Simulation summary

| Formula | Symmetry | System | Functional | Nearest-neighbour W–Sb distance, charge state +1 [Å] | Displacement of W from the lattice site in charge state +1 [Å] | Nearest-neighbour W–Sb distance, charge state -1 [Å] | Displacement of W from the lattice site in charge state -1 [Å] |
|---|---|---|---|---|---|---|---|
| tetragonal AlGaSb₂ | P4̄m2, #115 | W(Al) defect, ordered phase of the alloy | r2SCAN+rVV10 | 2.66 | 0.04 | 2.62 | 0.02 |